Crystal & Case & Method & Remark & First moment of the minority-spin Mo d-derived conduction-band level, measured from the VBM [eV] & Onset of the minority-spin Mo d-derived conduction-band states above the VBM [eV] & Highest energy of the minority-spin Mo d-like states in the conduction band above the top of the valence band [eV] & Filling fraction of the minority-spin Mo d level resonant with the conduction band [%] & Fraction on the molybdenum atom of the minority-spin Mo d level in the conduction band [%] \\
\hline
molybdenum-doped Zn2SnO4 (P4122) (Mo on 6.25% of Sn sites, 7.7 × 10²⁰ Mo atoms per cm³) & non-SOC calculation, ordered array of neutral impurities, host at its undoped r2SCAN lattice constants & LAK on r²SCAN geometries & not checked against measurements & 4.20 & 3.77 & 4.74 & 0.0 & 72 \\
MgZnO2 (Pmc21) with 12.5% of the Zn sites occupied by Mo (2.6×10²¹ cm⁻³) & ordered alloy, neutral dopant supercell, cell not relaxed after doping (undoped r2SCAN lattice), m site, no spin-orbit & DFT-r2SCAN & not checked against measurements; the host is distorted throughout the cell; another form is close in energy, and other methods may prefer it; the valence band edge is ill-defined & 5.03 & 3.90 & 7.86 & 0.0 & 57 \\